[r2SCAN's bands fitted to HSE06's (with spin-orbit coupling)] Cu3Au3Nb2Te8 in R3m, rhombohedral, temperature: 600, bands: hse06, carriers: holes, doping: 19: electronic band gap used (HSE06 hybrid functional, spin-orbit effects included) = 1.43 eV
[r2SCAN's bands fitted to HSE06's (with spin-orbit coupling)] ordered GeSe0.5S0.5 in Pmc21, orthorhombic, temperature: 900, bands: hse06, carriers: electrons, doping: 19: electronic band gap used (HSE06 hybrid functional, spin-orbit effects included) = 1.53 eV
[r2SCAN's bands fitted to HSE06's (with spin-orbit coupling)] Cu2GeO3 in Cmc21, temperature: 600, bands: hse06, carriers: holes, doping: 19: electronic band gap used (HSE06 hybrid functional, spin-orbit effects included) = 1.98 eV
[r2SCAN's bands fitted to HSE06's (with spin-orbit coupling)] SbAsTe3 in R3m, rhombohedral, temperature: 600, bands: hse06, carriers: holes, doping: 19: electronic band gap used (HSE06 hybrid functional, spin-orbit effects included) = 0.14 eV